{"compound": "ordered Ta₀.₅Nb₀.₅C", "space_group": "P6̄m2", "system": "P6̄m2 ordering, 33% unlike pairs", "method": "DFT (PBE)", "unit cell dimension a [Å]": 3.721, "cell length c [Å]": 13.23, "crystallographic density Dx [g cm⁻³]": 9.351, "average nearest-neighbour interatomic distance [Å]": 2.149}